Simulation summary

We ran PET-MAD-S 1.6 (machine-learned potential) on Pb4S3Se2Sn (No. 139) and found that its volume is 28 Å³/atom.
We ran LDA on BeMg2Te3 (Cmc21) and found that its volume is 28 Å³/atom.
We ran PBEsol on AsBiSb2Ti4 (No. 10) and found that its formation energy is -0.4 eV/atom.
When BIn3N2P2 (No. 156) (ε_biax = -3.6% in the (0001) plane) is calculated with HSE06, the density of states within about 0.2 eV of the Fermi level is 0.080 states/eV per atom.
We ran r2SCAN on magnesium hexafluorostannate (MgSnF6) (No. 123) (P4/mmm atomic arrangement with 33% mixed pairs) and found that its volume is 16 Å³/atom.
When the W-Ru compound W2Ru5 (No. 166) (ε_biax = +2.4% in the (0001) plane, all other strains zero) is calculated with HSE06, the density of states within about 0.2 eV of the Fermi level is 0.832 states/eV per atom, the energy relative to the unstrained cell is 34.48 meV/atom and the mean in-plane stress, positive in tension is 15.62 GPa.
We ran RPA@PBEsol on the V-Cr-Ru compound V2Cr3Ru (No. 166) (remark: doubtful: it includes the strain energy of another functional's geometry) and found that its formation energy is 0.1 eV/atom.
When the tin molybdenum selenide SnMoSe4 (No. 12) is calculated with LDA, the calculated band gap is 0.0 eV.
When the Sc-Ru-Zn compound ScRuZn5 (No. 123) is calculated with r2SCAN, the bulk modulus is 94 GPa.
When the hafnium copper silicide HfCuSi (No. 194) is calculated with r2SCAN+rVV10, the formation energy is -0.6 eV/atom.
We ran HSE06 on the scandium silver selenide ScAgSe2 (No. 113) (using the TmAgSe2 cell parameters) and found that its calculated smallest direct gap is 1.504 eV.
We ran r2SCAN+D3(BJ) on CdKNaPSbZn (No. 156) and found that its hole mass (harmonic mean over directions) is 0.151 m_e.